Simulation summary

formula & space group & system & method & remark & result \\
\hline
wurtzite GaN co-doped with Mg (4.17% of cation sites) and Nb (2.08% of cation sites) & - & σ = 0, single SQS configuration, Ga45Mg2NbN48 & GGA-PBEsol & the same calculation in r2SCAN+rVV10 missed its lab check & ε_xx^∞ (x ⊥ c) 5.95; ε_∞,∥ 6.16 \\
formation of CH2CH2OH* and H* from CH3CH2OH* on the Ru(0001) slab with EtCp preadsorbed at a surface density of 1.9 nm⁻² & - & 1.59 nm² of surface per periodic cell & optB88-vdW//rev-vdW-DF2 & the same calculation in rev-vdW-DF2 missed its lab check on clean surfaces' barriers; it binds differently on the clean surface; the clean surface's cell may differ in width & transition-state destabilisation relative to the clean surface, both energies referenced to the gas (positive = less stable) 0.42 eV \\
SnF4(001) slab & - & reaction Sn(Me2amd)* + 3 F* → Sn vacancy + SnF3(Me2amd)(g) (Me2amd = N,N'-dimethylacetamidinate) at a top Sn atom (originally bonded to 6 F), simulation cell with a 1.65 nm² cross-section parallel to the surface & HSE06-D3(BJ)//r2SCAN+rVV10 & not checked against measurements & etch product desorption energy 4.14 eV \\
Nb single atom on pristine InSe monolayer, free-standing & - & at its landing site & r2SCAN+rVV10 & - & q_Bader(Nb) 1.29 e; local magnetic moment on the Nb atom from Hirshfeld partitioning 0.85 μB; net spin moment 1 μB; shortest Nb-Se distance 2.54 Å; shortest Nb-In distance 2.68 Å \\
amorphous Al2O3 with 7.2×10¹⁴ OH/cm² & - & reaction O-H* + Ru(tmm)(CO)3 → O-Ru(CO)3(tmm·H)* (Ru(tmm)(CO)3 = tricarbonyl(trimethylenemethane)ruthenium) at a full inhibitor layer of butylphosphonic acid (bound by BuPO3H2 + OH* → PC4H10O3* + H2O; 5.4 per nm²), less one molecule per cell,, cell footprint 1.11 nm² & optB88-vdW//r2SCAN+rVV10 & not checked against measurements; from a constrained structure, not a true saddle; one patch of a glass that a learned potential made; the reference layer relaxed to a lower form; the slab has a lower form & apparent activation energy relative to the separated reactants 6.92 eV; E_TS − E_IS, with the adsorbed state as initial state (IS) 7.72 eV; ΔE_TS, inhibited minus uninhibited surface, each at its best site 6.53 eV \\
the aqueous cleavage of the Si-O bond of Si(OSiH3)2(CH3)-OSiH3 (a cluster model of a low-k organosilicate) by HF with H3O⁺ & - & 3 further explicit waters, etchant at 1 mol/L, its parts already together, direct path with no adduct & DLPNO-CCSD(T)/CBS//B3LYP-D4 plus ωB97M-V/SMD solvation & this method missed its lab check & Gibbs free energy of association of the separated reactants into the reactant complex at 25 °C 34.7 kJ mol⁻¹; transition-state free energy at 25 °C for silicon–fluorine bond formation, silicon–oxygen bond cleavage and 3 hydrogen transfers, referenced to infinitely separated reactants 91.7 kJ mol⁻¹; Gibbs free energy change from the separated reactants to the product complex at 25 °C 21.6 kJ mol⁻¹ \\
gas-phase reaction Lu(OEt)3 → Lu(OH)(OEt)2 + C2H4 & - & - & ωB97M-V//PBE0-D3(BJ) & not checked against measurements & enthalpy of activation at 298 K (one step) 274.8 kJ mol⁻¹; activation Gibbs energy ΔG‡ at 298 K and 1 bar for a single step 275 kJ mol⁻¹; activation Gibbs energy ΔG‡ at 500 K and 1 bar for a single step 274 kJ mol⁻¹; activation Gibbs energy ΔG‡ at 700 K and 1 bar for a single step 274 kJ mol⁻¹ \\
beta-Si3N4 & - & point defect Si_{i}, charge +3, spin 1/2, about Cs symmetry, nucleus: N with 4 Si at 1.81 to 1.90 Å, 4.07 Å from the atom with the most spin & DD-PBE0 on HSE06 geometries & - & a_iso(¹⁴N) 1.09 MHz; b(¹⁴N) in A∥ = a + 2b 0.23 MHz; C_Q(¹⁴N) -0.69 MHz; Voronoi atomic spin population ρ 0.003 electrons \\
B substituting for one Al atom in the outermost atomic layer of Al-terminated θ-CuAl2(001) & - & B does not stay on-site when relaxed & r2SCAN+rVV10 on rescaled rev-vdW-DF2 geometries & the same calculation in rev-vdW-DF2 missed its lab check on pure metals & substitutional impurity formation energy (μ_B set by gaseous BH3 minus 3/2 H2, μ_Al by bulk solid Al) 0.30 eV \\
gas-phase reaction Si(NHEt)(NMe2)3 → Si(NH2)(NMe2)3 + C2H4 & - & - & PBE0-D3(BJ) & not checked against measurements & enthalpy of activation at 298 K (one step) 282.4 kJ mol⁻¹; ΔS^‡ for one step at 298 K, 1 bar 0 J/(mol K) \\
an isolated pair of neutral Cr and Rh atoms & - & lowest electronic state found, relative to the separate atoms & scalar-relativistic Hartree-Fock & not checked against measurements & V(r = 0.6 Å) 991.2 eV; V(r = 0.7 Å) 541.5 eV; V(r = 0.8 Å) 306.9 eV; V(r = 0.9 Å) 181.7 eV; V(r = 1 Å) 110.8 eV; V(r = 1.1 Å) 68.47 eV \\
ring-C6 adsorbed on Si-terminated PtSi(011) (axes b < a < c) & - & ring-C6: a ring of bare carbon atoms & r2SCAN+rVV10//rev-vdW-DF2 & the same calculation in rev-vdW-DF2 missed its lab check & E_form using CH4 gas and H2 gas as references 14.18 eV \\
cyclo[CH2CH2CH2CH2CH2CH2CH2CH] adsorbed on Ir(111) & - & - & rev-vdW-DF2 & - & nearest surface Ir distance from adsorbate C 2.15 Å; max. C-C bond length (adsorbate) 1.55 Å \\
cristobalite-like GeSe2 & I-42d, tetragonal & point defect Mg_{Ge}, μ_i = μ_i(pure element) for every species & rev-vdW-DF2 with HSE06 band edges & not checked against measurements & defect formation enthalpy with the Fermi energy at midgap -0.49 eV; q minimizing the formation energy E_f(q) at E_F = E_g/2 above the VBM -2 e \\
gaseous NiHI & - & name: hydridoiodonickel & ωB97M-V//ωB97X-D3(BJ) & - & ΔE_relax (cation, neutral geometry → rearranged cation geometry) -1.74 eV; negative-ion energy change on relaxing from the neutral's geometry -0.27 eV \\
the reaction TaNI2* + H* → TaNI* + HI* on N-terminated ε-TaN(10-11) & - & - & harmonic transition-state theory on RPBE//rev-vdW-DF2 & only an estimate, as no saddle converged & log10 of the forward rate coefficient in s⁻¹ per surface site at 200 °C, for unit coverages of the reactants -13.0; log10 of the forward rate coefficient in s⁻¹ per surface site at 300 °C, for unit coverages of the reactants -8.5; log10 of the forward rate coefficient in s⁻¹ per surface site at 400 °C, for unit coverages of the reactants -5.4; log10 of the reverse reaction rate per site in s⁻¹ at unit coverages and 300 °C 11.0 \\
orthorhombic TiSi & Pnma, orthorhombic & isolated 0.33 nm thick (100) slab, 4-atomic-layer slab, Ti-terminated on both sides, unrelaxed spacing of 0.86 Å to the subsurface Si layer & r²SCAN & not checked against measurements & energy ΔE above the bulk crystalline phase (T = 0 K) 1.365 eV per atom; excess energy normalized by the nominal surface area at 0 K 2.41 J m⁻² \\
free-standing SnO2 in the rutile structure (P42/mnm, (001) slab, thickness = 7 cation layers) & - & without adsorbed species & r2SCAN+rVV10 & not checked against measurements & average bond length in cation layer 1 from the surface (averaged over both surfaces) 1.977 Å; average bond length in cation layer 2 from the surface (averaged over both surfaces) 2.088 Å; average bond length in cation layer 3 from the surface (averaged over both surfaces) 2.056 Å; average bond length in cation layer 4 from the surface (averaged over both surfaces) 2.070 Å \\
low-density a-InGaZnO4 (ρ = 5.24 g/cm³) & - & O atom (bonded to 3 In and 1 Ga; to 3 In without the defect; 3.58 Å from the defect) at an O vacancy (charge 0; the missing O was bonded to 2 In and 1 Zn; nearest metals In at 1.6 Å, In at 1.7 Å, Zn at 2.2 Å, Ga at 3.2 Å and Zn at 3.3 Å) & LAK on r2SCAN geometries & such values missed their lab check; a learned potential made the glass & ¹⁷O quadrupolar coupling constant C_Q 1.74 MHz \\
adsorbate-free Si(001)-(2 × 1) & - & reaction SbH3(g) → SbH2* + H* (dissociative adsorption) at facing atoms of two dimer rows (bare Si and bare Si), calculated in a cell of 2.36 square nanometers & HSE06-D3(BJ)//r2SCAN+rVV10 & its k-points omit Γ, so the gap may be too wide & computed electronic gap of the thin slab model with its surface states prior to the reaction step 0.94 eV; position of the slab's highest filled level on the vacuum scale prior to the reaction step -5.50 eV; slab LUMO energy relative to vacuum before the reaction step -4.56 eV \\
Al3Ni & Pnma & Ni on Al's site, site of multiplicity 8 and symmetry 1 & r2SCAN + dilute-defect thermodynamics with r2SCAN vibrations & not checked against measurements & log10 c_eq (per lattice site) at 400 °C, stoichiometric composition -7.9; log10 c_eq (per lattice site) at 400 °C, Al-rich by 0.2 at.% -14.7; log10 c_eq (per lattice site) at 400 °C, Ni-rich by 0.2 at.% -2.7 \\
TiN(100) (clean surface) & - & reaction [C4H9O3P]H* + RuCp2 → [C4H9O3P]Ru(C5H5)* + CpH (RuCp2 = bis(cyclopentadienyl)ruthenium) at a full inhibitor layer of butylphosphonic acid (bound by BuPO3H2 → PC4H10O3* + ½ H2; 5.6 per nm²), cell footprint 1.78 nm² & rev-vdW-DF2//r2SCAN+rVV10 & not checked against measurements; from a constrained structure, not a true saddle; its electronic state is in doubt & E_TS − E_IS, with the adsorbed state as initial state (IS) 9.24 eV \\
HN(CH3)2* dissociation to N(CH3)2* + H* on the CoAl(110) surface exposing both Al and Co & - & - & rev-vdW-DF2 & this method missed its lab check & activation energy (E_a) relative to the adsorbed reactant state 0.95 eV; transition-state energy referenced to the vapour-phase reactant -0.14 eV \\
the reaction AlClI* → AlI* + Cl* on Al-terminated Al3Ti(110) & - & - & harmonic transition-state theory on optB88-vdW//rev-vdW-DF2 & the same calculation in rev-vdW-DF2 missed its lab check on barriers & log10(k_1/s⁻¹), forward step, T = 200 °C 8.4; log10(k_1/s⁻¹), forward step, T = 300 °C 9.1; log10(k_1/s⁻¹), forward step, T = 400 °C 9.7; log10 of the reverse reaction rate per site in s⁻¹ at unit coverages and 300 °C 12.3 \\
cation-anion co-doped m-HfO2 (P21/c), Y on 12.5% of cation sites, F on 6.25% of anion sites & - & σ = 0, single SQS configuration, Hf28Y4O60F4 & HSE06 on r2SCAN+rVV10 geometries & not checked against measurements & offset of the highest occupied level from that of the polar Pca2_1 phase, aligned at the anions 0.01 eV; conduction band edge relative to that of the polar Pca21 phase, with levels aligned at the anions -0.23 eV \\
bare Co(0001) & - & Mo atom (in Cl2MoO; bonded to O and 2 Cl, and to 2 Co of the surface) of the adsorbed product of the step MoO2Cl2 → MoOCl2* + O*, coverage 1.19 per nm² & RPBE ΔSCF on r2SCAN+rVV10 geometries & not checked against measurements; the product may have lower forms; about the mean of a spin-split line; less sure for a transition metal in a compound & ΔBE(Mo 3d5/2) vs. Mo bonded to 2 O and 2 Cl in MoO2Cl2(g) after adding Φ of the adsorbate-free surface -5.52 eV \\
α-quartz SiO2(0001) with 9.7 geminal silanols per nm² & - & surface O atom (bonded to H and Si, and to Al of the adsorbate; donating an H bond to O; level with the adsorbate-free surface's top heavy atom) beside intact adsorbed AlMe2(OiPr), coverage 0.70 per nm² & r2SCAN on r2SCAN+rVV10 geometries & - & Bader charge on O in the ground state -1.57 e; O Bader charge (core-hole state, incl. hole charge) -0.93 e \\
HCl on Al/Sc-terminated Al3Sc(111) in the presence of preadsorbed chlorine (8.6 × 10¹⁴ atoms/cm²) & - & 1.16 nm² of surface per periodic cell & optB88-vdW//rev-vdW-DF2 & the same calculation in rev-vdW-DF2 missed its lab check on clean surfaces & adsorption energy E_ads (negative = bound) -0.22 eV \\
an isolated pair of neutral Mo and Ir atoms & - & lowest electronic state found, head-on collision, by centre-of-mass energy & scalar-relativistic CCSD(T) & not checked against measurements; lacks spin-orbit coupling, which matters here & distance of closest approach r_0 at E = 1 eV 1.701 Å; distance of closest approach r_0 at E = 3 eV 1.653 Å; distance of closest approach r_0 at E = 10 eV 1.543 Å; distance of closest approach r_0 at E = 30 eV 1.385 Å; distance of closest approach r_0 at E = 100 eV 1.167 Å \\
otherwise hydrogen-terminated silicon (001)-(2×1) with one gallium atom in the nearest equivalent top site not bonded to the reaction site & - & reaction Cl* + H* → HCl(g) (recombinative desorption) at the two atoms of one dimer (Si-Cl and Si-H), hydrogen-free gallium atom, 2.36 nm² lateral cell & HSE06-D3(BJ)//r2SCAN+rVV10 & not checked against measurements & reaction energy including product desorption 2.99 eV; reaction energy with products still adsorbed 2.69 eV; product desorption energy 0.29 eV \\
the aqueous cleavage of the Si-O bond of Si(CH3)(OH)2-OSiH3 (a cluster model of a low-k organosilicate) by H2SO4 & - & 3 further explicit waters, etchant at 1 mol/L, its parts already together, associative path & LC-ωPBE-D3(BJ)/SMD//B3LYP-D4 & this method missed its lab check; the change with temperature is unreliable & log10 of the pseudo-first-order Eyring rate constant per bond in s⁻¹ at 80 °C and 1 mol/L preassociated etchant -0.6; log10 of the pseudo-first-order Eyring rate constant per bond in s⁻¹ at 160 °C and 1 mol/L preassociated etchant 0.1 \\
intermediate in the gas-phase exchange of ligands between RhCl3 and AlI3 to give RhCl2I and AlClI2 & - & singlet state, old and new bonds both present & PBE0-D3(BJ)//ωB97X-D3(BJ) & not checked against measurements; a ground state's spin is unsure & ΔH_298 with respect to the isolated reactants -229.5 kJ mol⁻¹ \\